BaAg2SnS4 (I222)
functional: DFT (PBE)
theoretical VBM–CBM gap: 0.5 eV
lab value: band gap 1.88 eV (orthorhombic, single crystal)

zircon-type ZrSiO<sub>4</sub>, at the r2SCAN geometry
functional: G₀W₀@PBE
theoretical VBM–CBM gap: 7.1 eV
lab value: band gap 6.5 eV (body-centred tetragonal, approximate)